First-principles data

| Compound | Functional | Remark | Mean Fermi velocity ⟨vF⟩ [10⁵ m/s] |
|---|---|---|---|
| B2 MgSc | DFT-PBEsol | doubtful | 3.091 |